DFT results

## the aqueous cleavage of the Sc-N bond of ScCl2(H2O)-NHSc(OH)2(H2O) (a cluster model of ScN) by H3PO4, 3 further explicit waters, etchant at 1 mol/L, a path on which the metal first binds the new group
PBE0-D3(BJ)/SMD//B3LYP-D4 results
remark: this method missed its lab check; includes the metal's uptake of water; the metal may hold too few waters; forms with a further bridge, which can be much lower, were left out
ΔG of the reactant complex vs. separated reactants (25 °C): -109.6 kJ/mol
ΔG_TS1 relative to the sum of the isolated reactants (Sc–O bond making, T = 25 °C): -94.4 kJ/mol
Gibbs energy with respect to the infinitely separated reactants of the intermediate with the bond intact and a new group other than water coordinated to the metal at 25 °C: -137.4 kJ/mol
ΔGPC relative to isolated reactants (T = 25 °C): -190.4 kJ/mol

## the aqueous cleavage of the Si-Si bond of Si(SiH3)F2-SiH3 (a cluster model of silicon) by HF2⁻, 4 further explicit waters, etchant at 1 mol/L, associative path
LC-ωPBE-D3(BJ)/SMD//B3LYP-D4 results
remark: this method missed its lab check
ΔG of the reactant complex vs. separated reactants (25 °C): 20.4 kJ/mol
Gibbs free energy of the first intermediate (adduct) relative to the separated reactants at 25 °C: 2.3 kJ/mol
ΔG_TS2 (Si-F bond forming + H transfer, T = 25 °C, relative to the free reactants): 35.8 kJ/mol
ΔG of the second intermediate vs. separated reactants (adduct, 25 °C): 26.2 kJ/mol
Gibbs free energy of the Si–Si-cleavage TS3 relative to the free reactants at 25 °C: 72.0 kJ/mol
Gibbs free energy of intermediate 3 (bond cleaved, new group on the central atom) relative to the separated reactants at 25 °C: 44.0 kJ/mol

## aqueous Si-O bond rupture in the Si(NH₂)₃-OSiH₃ cluster model of Si oxynitride with H₃PO₄ and H₃O⁺ as co-reactants, reactants plus 3 explicit H2O, preformed etchant complex conc. 1 M, associative mechanism
ωB97M-V/C-PCM//B3LYP-D4 results
remark: this method missed its lab check
ΔG of the reactant complex vs. separated reactants (25 °C): -23.2 kJ/mol
ΔG_TS1 relative to the sum of the isolated reactants (Si–O bond making, T = 25 °C): -3.0 kJ/mol
Gibbs free energy of the first intermediate (adduct) relative to the separated reactants at 25 °C: -98.3 kJ/mol
G(TS2, 2 H transfers) − G(separated reactants) at 25 °C: -65.1 kJ/mol
ΔG of the second intermediate vs. separated reactants (adduct, 25 °C): -78.9 kJ/mol
G_rel of TS3 (Si–O formation + H transfer, 25 °C, zero at isolated reactants): -61.4 kJ/mol

## the aqueous cleavage of the Si-Si bond of Si(SiH3)3-SiH3 (a cluster model of silicon) by NH2O⁻, 3 further explicit waters, etchant at 1 mol/L, associative path
r²SCAN-D4/SMD//B3LYP-D4 results
remark: this method missed its lab check
ΔG of the reactant complex vs. separated reactants (25 °C): 27.6 kJ/mol
ΔG_TS1 relative to the sum of the isolated reactants (Si–O bond making, T = 25 °C): 36.8 kJ/mol
Gibbs free energy of the first intermediate (adduct) relative to the separated reactants at 25 °C: 23.3 kJ/mol
free energy of the second transition state (Si–Si bond breaking) with respect to the isolated reactants at 25 °C: 93.6 kJ/mol
Gibbs free energy change at 25 °C from the separated reactants to the second intermediate, with the bond broken and a new group bonded to the central atom: 75.2 kJ/mol
free energy of the third activated complex (H transfer) relative to the sum of the individual reactant free energies at 25 °C: 89.1 kJ/mol

## the aqueous cleavage of the Si-N bond of Si(NH2)2(OH)-NHSiH3 (a cluster model of silicon nitride) by H3PO4, 4 further explicit waters, etchant at 1 mol/L, associative path
ωB97M-V/SMD//B3LYP-D4 results
remark: this method missed its lab check
ΔG of the reactant complex vs. separated reactants (25 °C): -1.6 kJ/mol
Gibbs free energy of the first intermediate (adduct) relative to the separated reactants at 25 °C: -35.5 kJ/mol
G(TS2, 3 H transfers) − G(separated reactants) at 25 °C: -18.7 kJ/mol
ΔG of the second intermediate vs. separated reactants (adduct, 25 °C): -61.7 kJ/mol
G_rel of the 3rd TS (Si-O bond-forming step, T = 25 °C, zero at separated reactants): -31.5 kJ/mol
relative Gibbs energy of intermediate 3 (adduct, 25 °C, separated reactants = 0): -33.1 kJ/mol

## the aqueous cleavage of the Si-Si bond of Si(SiH3)2(OH)-SiH3 (a cluster model of silicon) by OH⁻, 4 further explicit waters, etchant at 1 mol/L, associative path
ωB97M-V/SMD//B3LYP-D4 results
remark: this method missed its lab check
ΔG of the reactant complex vs. separated reactants (25 °C): -15.0 kJ/mol
relative Gibbs energy of TS1 (Si-O bond forming and H transfer, 25 °C, separated reactants taken as zero): 23.9 kJ/mol
Gibbs free energy of the first intermediate (adduct) relative to the separated reactants at 25 °C: 8.3 kJ/mol
free energy of the second transition state (Si–Si bond breaking) with respect to the isolated reactants at 25 °C: 23.2 kJ/mol
Gibbs free energy change at 25 °C from the separated reactants to the second intermediate, with the bond broken and a new group bonded to the central atom: 0.7 kJ/mol
free energy of the third activated complex (H transfer) relative to the sum of the individual reactant free energies at 25 °C: 4.7 kJ/mol

## Si-H bond scission in SiH(NH₂)₂-H by OH⁻ in aqueous solution, as a model of hydrogen-rich nitride or polysilazane, 3 extra explicit H2O, [etchant] = 1 M, associative pathway
r²SCAN-D4/SMD//B3LYP-D4 results
remark: this method missed its lab check
ΔG of the reactant complex vs. separated reactants (25 °C): 29.0 kJ/mol
relative Gibbs energy of TS1 (Si-O bond forming and H transfer, 25 °C, separated reactants taken as zero): 48.6 kJ/mol
Gibbs free energy of the first intermediate (adduct) relative to the separated reactants at 25 °C: 18.0 kJ/mol
Gibbs energy at 25 °C of the second transition state, where the silicon–hydrogen bond breaks, referenced to infinitely separated reactants: 46.7 kJ/mol
Gibbs free energy change at 25 °C from the separated reactants to the second intermediate, with the bond broken and a new group bonded to the central atom: 1.7 kJ/mol
free energy of the third activated complex (H transfer) relative to the sum of the individual reactant free energies at 25 °C: 3.8 kJ/mol

## HO₂⁻-mediated cleavage of the Si-N bond of the silicon nitride cluster model Si(NHSiH₃)₂(NH₂)-NH₂ in water, the O-O bond of HO₂⁻ staying intact, 3 extra explicit H2O, [etchant] = 1 M, associative pathway
PBE0-D3(BJ)/SMD//B3LYP-D4 results
remark: this method missed its lab check
ΔG of the reactant complex vs. separated reactants (25 °C): 15.1 kJ/mol
ΔG_TS1 relative to the sum of the isolated reactants (Si–O bond making, T = 25 °C): 38.5 kJ/mol
Gibbs free energy of the first intermediate (adduct) relative to the separated reactants at 25 °C: 25.7 kJ/mol
TS2 free energy referenced to the free reactants (H-transfer step, T = 25 °C): 32.6 kJ/mol
ΔG of the second intermediate vs. separated reactants (adduct, 25 °C): 14.7 kJ/mol
relative Gibbs energy of intermediate 3 (adduct, 25 °C, separated reactants = 0): 16.8 kJ/mol

## aqueous Ti(OH)₃-OTi(OH)₃ + H₃PO₄ reaction (Ti–O cleavage, TiO₂ cluster model), microsolvated by 2 extra waters, 1 mol/L etchant, metal binds the entering ligand first
PBE0-D3(BJ)/SMD//B3LYP-D4 results
remark: this method missed its lab check; includes the metal's uptake of water; the metal may hold too few waters; forms with a further bridge, which can be much lower, were left out
ΔG of the reactant complex vs. separated reactants (25 °C): -18.4 kJ/mol
ΔG_TS1 relative to the sum of the isolated reactants (Ti–O bond making, T = 25 °C): -13.3 kJ/mol
Gibbs energy with respect to the infinitely separated reactants of the intermediate with the bond intact and a new group other than water coordinated to the metal at 25 °C: -37.8 kJ/mol
Gibbs energy at 25 °C of the second transition state, where the titanium–oxygen bond breaks, referenced to infinitely separated reactants: 18.1 kJ/mol
ΔGPC relative to isolated reactants (T = 25 °C): -8.2 kJ/mol

## Si–O bond cleavage of Si(OH)₃–OSi(CH₃)₃ by the F⁻ anion in aqueous solution (cluster model of a silylated oxide or low-k dielectric film), 3 extra explicit H2O, [etchant] = 1 M, associative pathway
ωB97M-V/C-PCM//B3LYP-D4 results
remark: this method missed its lab check
ΔG of the reactant complex vs. separated reactants (25 °C): 4.9 kJ/mol
ΔG_TS1 relative to the sum of the isolated reactants (Si–F bond making, T = 25 °C): 48.0 kJ/mol
relative Gibbs energy of the intermediate adduct (25 °C, separated reactants taken as zero): 33.5 kJ/mol
Gibbs energy at 25 °C of the second transition state, where the silicon–oxygen bond breaks, referenced to infinitely separated reactants: 70.9 kJ/mol
ΔGPC relative to isolated reactants (T = 25 °C): 36.3 kJ/mol

## aqueous cleavage of the Si-O bond of Si(CH=CH2)(CH3)2-OSiH3 (a cluster model of a silylated oxide or low-k film) by HF2⁻, 3 extra explicit H2O, [etchant] = 1 M, associative pathway
LC-ωPBE-D3(BJ)/SMD//B3LYP-D4 results
remark: this method missed its lab check
ΔG of the reactant complex vs. separated reactants (25 °C): 29.9 kJ/mol
G_rel of the 1st TS (Si–F formation with 2-fold H transfer, 25 °C, separated reactants as reference): 82.9 kJ/mol
relative Gibbs energy of the intermediate adduct (25 °C, separated reactants taken as zero): 73.3 kJ/mol
ΔG‡ of the second TS (Si–O scission with H transfer, 25 °C) measured from the separated reactants: 73.6 kJ/mol
ΔGPC relative to isolated reactants (T = 25 °C): 30.9 kJ/mol

## cleavage of the Si–Ge bond by aqueous HF₂⁻ in the SiH₂(GeH₃)-GeH₃ cluster model of SiGe, 4 extra explicit H2O, [etchant] = 1 M, associative pathway
ωB97M-V/SMD//B3LYP-D4 results
remark: this method missed its lab check
ΔG of the reactant complex vs. separated reactants (25 °C): 26.4 kJ/mol
G_rel of the 1st TS (Si–F formation with 2-fold H transfer, 25 °C, separated reactants as reference): 68.4 kJ/mol
Gibbs free energy of the first intermediate (adduct) relative to the separated reactants at 25 °C: 50.5 kJ/mol
Gibbs free energy change at 25 °C from the separated reactants to the second intermediate, with the bond broken and a new group bonded to the central atom: 75.5 kJ/mol
Gibbs free energy of the third transition state (Si–F bond formation with 2 H transfers) relative to the separated reactants at 25 °C: 80.6 kJ/mol
Gibbs free energy of intermediate 3 (bond cleaved, new group on the central atom) relative to the separated reactants at 25 °C: 64.7 kJ/mol